With r²SCAN+rVV10, we obtain for SiCl4 on the 2×1 reconstructed Ge(100) surface terminated by one Cl per dimer atom (adsorbed without dissociation, 0.78/nm²) a deformation energy of the substrate of 0.00 eV, an adsorbate distortion energy of 0.00 eV, an interaction energy between the distorted adsorbate and distorted surface of -0.27 eV, an E_ads,nl (nonlocal dispersion part of the adsorption energy) of -0.21 eV, a ΔZPE_ads of 0.01 eV and a maximum adsorbate vibrational wavenumber (harmonic approximation) of 614 cm^-1. Calculations on an O atom (bonded to 3 Ga at 1.86 to 1.97 Å) in non-crystalline Ga2O3 (non-defective cell, melt-quench realization 2) with HSE06 on r²SCAN geometries (remark: such values missed their lab check; a learned potential made the glass) yield a ¹⁷O quadrupole coupling C_Q (eQV_zz/h) of 6.23 MHz.